First-principles data

According to ωB97M-V//r²SCAN+rVV10, Zr(NMe2)4 adsorbed on amorphous InGaZnO4 with 6.9 OH per nm² (coverage 0.86 per nm², intact) (remark: not checked against measurements; one small patch, and a learned potential made the glass; the surface is metastable, as it has a lower form; at best metastable, as a reacted form is lower in r2SCAN+rVV10) has an adsorption energy (negative if bound) of -2.74 eV.

According to r²SCAN ΔSCF on r²SCAN+rVV10 geometries, a C atom (bonded to H, O and 2 C) of intact adsorbed iPrOH on hydroxylated (-111) surface of monoclinic ZrO₂ with 4.5 bridging OH groups per nm² (coverage 0.75 per nm²) (remark: its lab check passed, but had no case like this; a bond of the surface opens) has a core-level C 1s binding energy (from the vacuum level of the adsorbate-free surface, calibrated to one measured line) of 291.37 eV.

At the HSE06 level, V_O + H near the interface of a-Al₂O₃ on bixbyite In₂O₃(001) (5.2 Å into the amorphous Al2O3 from interface 1) (remark: one site in one model; shallow levels aren't counted; the passivant doesn't stay bonded at the defect; includes a wider rearrangement of the stack) shows a stable charge across the gap of bixbyite In2O3 of 3 e.

According to scalar-relativistic Hartree-Fock, the copper–lanthanum neutral-atom pair in isolation (lowest electronic state found, head-on collision, by centre-of-mass energy) (remark: not checked against measurements) has a distance of closest approach (at 3000 eV) of 0.4595 Å.

At the transition-state theory on r²SCAN+rVV10 level, the reaction MoO2Cl2 → MoO2Cl* + Cl* at a full inhibitor layer of ethanol (bound by EtOH + OH* → C2H5O* + H2O; 5.9 per nm²) on amorphous HfO2 with 6.7 OH per nm² (1.19 nm² cell, gas at 10 Pa) (remark: not checked against measurements; one patch of a glass that a learned potential made; with estimated vibrations) shows a log10 of the prefactor of the reaction from the adsorbed state in s⁻¹ (400 °C) of 11.7 and a log10 of the rate constant of the reaction from the adsorbed state in s⁻¹ (400 °C) of 4.9.

According to RPBE on rescaled rev-vdW-DF2 geometries, Si in place of one Ta atom 4.0 Å below the Al-terminated Al3Ta(110) surface (Si relaxes off the site) (remark: the same calculation in rev-vdW-DF2 missed its lab check on pure metals) has a substitution energy (Si taken from solid Si, Ta returned to solid Ta) of 2.25 eV.

At the transition-state theory on r²SCAN+rVV10 level, acetylacetone (enol) adsorbed on H-passivated Si(100)-2×1 with each dimer atom bonded to one H (1.18 nm² cell, gas at 10 Pa) (remark: not checked against measurements) shows a log10 of the equilibrium fractional coverage by the intact molecule, ignoring reactions (250 °C) of -9.9.

At the RPBE on rescaled r²SCAN geometries level, an O interstitial in Au [Fm-3m] (most stable site, O next to 4 Au, O taken from O2 gas) (remark: the same calculation in r2SCAN missed its lab check on heats of solution) shows a solution energy (without zero-point energy) of 1.49 eV and a solution energy (with zero-point energy from r2SCAN) of 1.51 eV.

At the harmonic transition-state theory on r²SCAN+rVV10//rev-vdW-DF2 level, CCHCHC(a) → 2 CHC(a) over Ni(111) (remark: the same calculation in rev-vdW-DF2 missed its lab check on barriers) shows a log10 of the forward rate constant in s⁻¹ (200 °C) of 0.2, a log10 of the forward rate constant in s⁻¹ (300 °C) of 2.5, a log10 of the forward rate constant in s⁻¹ (400 °C) of 4.2 and a log10 of the backward rate constant in s⁻¹ (300 °C, per site at unit coverages) of 3.1.

At the LAK on r²SCAN geometries level, an O atom (bonded to 2 Ga and 1 Zn; to 1 In, 1 Ga and 2 Zn without the defect; 1.58 Å from the defect) at an O vacancy (charge +2; the missing O was bonded to 2 Ga and 1 Zn; nearest metals Ga at 1.7 Å, Zn at 1.9 Å, Ga at 1.9 Å, Zn at 3.3 Å and In at 3.3 Å) in a-In–Ga–Zn–O with cation ratio In:Ga:Zn = 1:1:2 (remark: such values missed their lab check; a learned potential made the glass; the structure isn't a minimum in HSE06; includes a lasting rearrangement of the glass) shows a quadrupole coupling C_Q of ¹⁷O of 4.31 MHz.

According to HISS, the H interstitial near the interface between HfO₂/SiO₂ and Si₀.₇₅Ge₀.₂₅(001) strained to Si (1.0 Å into the Si0.75Ge0.25 from interface 1, the upper (001) face of Si0.75Ge0.25 against SiO2, bonded to 2 Si at charge +1, bonded to 1 Si at charge -1) (remark: one site in one model; shallow levels aren't counted; probably a metastable form; its depth differs with its charge) has a stable charge with the Fermi level at the VBM of Si0.75Ge0.25 of 1 e and a stable charge with the Fermi level at the CBM of Si0.75Ge0.25 of -1 e.

According to r²SCAN + dilute-defect thermodynamics with r²SCAN vibrations, a vacancy on the Al sublattice in Al₃Ni [Pnma] (site of multiplicity 8 and symmetry 1) (remark: this method missed its lab check on diffusion in compounds) has a log10 of the equilibrium concentration per lattice site at 400 °C (stoichiometric crystal) of -11.3, a log10 of the equilibrium concentration per lattice site at 400 °C (0.2 at.% excess Al) of -13.0 and a log10 of the equilibrium concentration per lattice site at 400 °C (0.2 at.% excess Ni) of -10.0.

At the rev-vdW-DF2 level, TaCl₅ on Ir(111) with one fcc-hollow O per four surface Ir atoms in a (2×2) arrangement (coverage 0.98 per nm², intact) (remark: at best metastable, as a reacted form is lower in r2SCAN+rVV10; a bond of the surface opens) shows a shortest bond from adsorbate Ta to surface O of 1.83 Å.

According to transition-state theory on rev-vdW-DF2//r²SCAN+rVV10, the reaction [C6H6N]* + MoOF4 → F* + [C6H6N]MoOF3 at a full inhibitor layer of aniline (bound by aniline + OH* → C6H6N* + H2O; 4.5 per nm²), less one molecule per cell, on amorphous Al₂O₃ with 7.2 OH per 100 Å² of surface (1.11 nm² cell, gas at 10 Pa) (remark: not checked against measurements; from a constrained structure, not a true saddle; in the adsorbed product the ligand only bridges to the surface; its electronic state is in doubt; one patch of a glass that a learned potential made; the slab has a lower form; with estimated vibrations) has a log10 of the reverse rate constant in s⁻¹ (400 °C) of 11.3.

According to r2SCAN, an O atom (bonded to 3 In and 1 Ga at 1.97 to 2.41 Å) in amorphous InGaO_x (In/Ga = 1/2) (defect-free, quenched sample 1) (remark: such values missed their lab check; a learned potential made the glass) has a quadrupole coupling C_Q of ¹⁷O of 1.29 MHz and a field-gradient asymmetry η of 0.47.

According to ωB97X-D3(BJ), gaseous SnF(dmamp)⁺ (doublet, cation of: (1-dimethylamino-2-methyl-2-propoxo)fluorotin) has a Sn-F distance of 1.904 Å, a Sn-O distance of 1.953 Å, a Sn-N distance of 2.224 Å, a F-Sn-N angle of 100 degrees, a F-Sn-O angle of 110 degrees and a N-Sn-O angle of 85 degrees.

At the PBEsol (partly with r²SCAN force constants) + T-matrix and Boltzmann transport level, Fe on Zn's site in wurtzite ZnO [P63mc] (charge +1, 5 unpaired electrons, no free-carrier scattering, 1e20 defects/cm³) (remark: the same calculation in r2SCAN missed its lab check on dopants that give free carriers; leaves out scattering by the defect's spin or reorientation) shows a mean phonon-defect scattering rate from the mass change alone (1.5 THz) of 0.022 ns⁻¹, a mean phonon-defect scattering rate from the mass change alone (2 THz) of 0.079 ns⁻¹, a mean phonon-defect scattering rate from the mass change alone (3 THz) of 1.1 ns⁻¹ and a mean phonon-defect scattering rate from the mass change alone (4 THz) of 2.0 ns⁻¹.

According to B2GP-PLYP-D3(BJ)//ωB97X-D3(BJ), the gas-phase dissociative ionization e⁻ + RhCp(C2Me2)(CO) → RhCp(C2Me2) + CO⁺ + 2 e⁻ (C2Me2: 2-butyne) (remark: not checked against measurements) has a thermochemical threshold energy at 0 K of 15.40 eV.

According to RPBE, substitutional Mo in Rh [Fm-3m] (remark: the same calculation in PBEsol missed its lab check) has an isotropic principal value of the elastic dipole (positive if it expands the crystal) of 2.0 eV.

According to HSE06-D3(BJ)//r²SCAN+rVV10, the reaction O-H* + HfCp(NMe2)3 → O-Hf(C5H5)(NMe2)2* + HNMe2 (HfCp(NMe2)3 = (cyclopentadienyl)tris(dimethylamido)hafnium) at a full inhibitor layer of acetic acid (bound by AcOH + OH* → C2H3O2* + H2O; 3.4 per nm²) on amorphous SiO2 with 4.1 OH per nm² (1.45 nm² cell) (remark: not checked against measurements; an unconfirmed saddle; one patch of a glass that a learned potential made; the slab has a lower form) has a transition-state energy (relative to the separated reactants) of 0.02 eV, an activation barrier (from the adsorbed state) of 0.83 eV and a shift of the transition-state energy by the inhibitor (inhibited less uninhibited surface, each at its best site) of 1.68 eV.

At the rev-vdW-DF2 level, the reaction Al(CH3)I* → AlI* + CH3* on Al-terminated γ-TiAl(110) shows a Al-C distance in the transition state (breaking bond) of 2.63 Å, a magnitude of the transition state's imaginary frequency (rigid slab) of 68 cm-1, a net Bader charge on the adsorbate in the transition state of -0.99 e and a zero-point correction to the forward barrier of -0.01 eV.

At the B2GP-PLYP-D3(BJ)//ωB97X-D3(BJ) level, gaseous BMe2(OEt) (name: ethoxydimethylborane) (remark: not checked against measurements) shows a vertical ionization energy of 10.25 eV and an adiabatic ionization energy of 9.43 eV.

At the CCSD(T)//ωB97X-D3(BJ) level, the gas-phase ion-pair formation e⁻ + PCl2(NHMe) → PCl2⁻ + NHMe⁺ (rearranged) + e⁻ (remark: not checked against measurements) shows a thermochemical threshold energy at 0 K of 7.66 eV.

According to r²SCAN+rVV10, atomic N adsorbed on clean Mo(110) (coverage 0.89 per nm²) (remark: this method missed its lab check) has an adsorption energy (negative if bound) of -6.75 eV and an adsorption energy (against half a free N2 molecule) of -1.96 eV.

According to ωB97M-V/SMD//B3LYP-D4, the breaking of the Hf-O bond in a cluster model of HfO₂, Hf(OH)₃-OHf(OH)₃, on reaction with HF₂⁻ in the aqueous phase (1 further explicit water, etchant at 1 mol/L, a path on which the metal first binds the new group) (remark: this method missed its lab check; includes the metal's uptake of water; the metal may hold too few waters; with so few waters the separated reactants lie too high, so the etchant seems too reactive; forms with a further bridge, which can be much lower, were left out) has a Gibbs energy of the fourth transition state relative to the separated reactants (Hf-O breaks, 25 °C) of -82.9 kJ/mol and a Gibbs energy of the product complex relative to the separated reactants (25 °C) of -92.8 kJ/mol.

According to r²SCAN+rVV10//rev-vdW-DF2, the dissociation of adsorbed CH₃C(CH₂)C(CH₂)CH₂ into adsorbed CH₃C(CH)C(CH₂)CH₂ and H on Ru(10-15) (remark: the same calculation in rev-vdW-DF2 missed its lab check) has an activation barrier from the adsorbed reactant of 0.67 eV.

According to r2SCAN, heavily antimony-doped Si₃Ge (P-4m2) with 12.5% germanium-site substitution (1.5×10²¹ cm⁻³) (ordered alloy, periodic array of neutral dopants, at the undoped r2SCAN lattice, no spin-orbit coupling) (remark: not checked against measurements; the sampled k-points may miss some valleys) has a Fermi level above the conduction band edge (undoped host with as many electrons in jellium) of 0.534 eV.

According to r²SCAN + Boltzmann transport with a constant relaxation time, Y₃Ni₄B₄C₃ [I4/mmm] (r2SCAN structure) (remark: this method missed its lab check on Hall coefficients for a constant mean free path) has an ordinary weak-field Hall coefficient at 295 K (negative if electron-like) (field along a) of -5.23 ×10⁻¹⁰ m³/C, an ordinary weak-field Hall coefficient at 295 K (negative if electron-like) (field along c) of -4.98 ×10⁻¹⁰ m³/C and an ordinary weak-field Hall coefficient at 295 K (negative if electron-like) (averaged over directions) of -5.15 ×10⁻¹⁰ m³/C.

At the RPBE level, an adsorbed Al atom on C2/m CuAl(11-1) with Al termination (top atoms shifted to the lowest form found in the cut's own cell, cell with β = 125°) (remark: the same calculation in r2SCAN missed its lab check on pure metals' adatoms; its lowest form is Al vacancy plus 2 × Al adatom; a lower form of the defect may exist; this form of the face wouldn't be stable in equilibrium; the path runs obliquely to this direction) shows a migration barrier (along [1-10]) of 0.73 eV, a migration barrier counted from the lowest metastable state on its path (along [1-10]) of 0.43 eV, a migration barrier (across [1-10]) of 0.73 eV and a migration barrier counted from the lowest metastable state on its path (across [1-10]) of 0.43 eV.

According to r²SCAN+rVV10, rutile TiO₂ with 5 Ti replaced by Sn in a supercell of 8 formula units (one quasi-random cell, stress-free, space group Imm2) (remark: not checked against measurements) has an effective coordination number of Ti of 5.8, a largest displacement of Ti from its ideal site of 0.13 Å and a largest displacement of O from its ideal site of 0.09 Å.

At the r²SCAN + T-matrix and Boltzmann transport level, substitutional vanadium in diamond (C) (charge +1, V relaxed off the site, no free-carrier scattering, 1e20 defects/cm³) (remark: this method missed its lab check on dopants that give free carriers) shows a mean phonon-defect scattering rate from the mass change alone (4 THz) of 0.55 ns⁻¹, a mean phonon-defect scattering rate from the mass change alone (6 THz) of 3.9 ns⁻¹, a mean phonon-defect scattering rate from the mass change alone (8 THz) of 22 ns⁻¹, a mean phonon-defect scattering rate from the mass change alone (12 THz) of 350 ns⁻¹, a mean phonon-defect scattering rate from the mass change alone (16 THz) of 99 ns⁻¹ and a mean phonon-defect scattering rate from the mass change alone (24 THz) of 73 ns⁻¹.

At the r2SCAN level, a Zn atom (bonded to 4 O; 2.89 Å from the defect) at an O vacancy holding one H (charge -1; as H on metal; the missing O was bonded to 1 In and 3 Zn; nearest metals Zn at 1.8 Å, Zn at 2.1 Å, In at 2.2 Å, Zn at 2.4 Å and Zn at 3.3 Å) in amorphous In-Zn oxide (In:Zn = 1:1) (remark: not checked against measurements; a learned potential made the glass; it may ionize in a larger cell; metals trap two of the electrons, and in HSE06 such forms are almost never as stable as charge +1; without the cell's charged background, about 0.2 eV higher per unit of positive charge; with the core hole its sign may differ) shows an initial-state Zn 1s binding-energy shift (relative to its element's mean in the defect-free film) of 0.16 eV and an initial-state Zn 1s binding-energy shift (relative to the same atom without the defect) of -0.08 eV.